Simulation summary

tetragonal Mn2Ti2CSi2 [I4/mmm] / PET-OMat-S (machine-learned potential) (remark: without LO-TO splitting) / ω_max(Γ) 737 cm-1
tetragonal AuHg2GaTe4 [I-4] / PBEsol (remark: without LO-TO splitting) / ω_max(Γ) 196 cm-1